{"compound": "Al2O3/cation-terminated In0.5Ga0.5As(001)", "system": "model's 3 In atoms bonded to three O and two As in the In0.5Ga0.5As in a stack", "method": "PBEsol on HSE06 geometries", "remark": "atoms' shifts narrowly missed their lab check; one small model of the interface; the alloy is an ordered stand-in", "mean initial-state In 3d binding-energy shift (relative to the mean line inside the In0.5Ga0.5As) [eV]": -0.23, "lowest initial-state In 3d binding-energy shift (relative to the mean line inside the In0.5Ga0.5As) [eV]": -0.53, "highest initial-state In 3d binding-energy shift (relative to the mean line inside the In0.5Ga0.5As) [eV]": -0.01}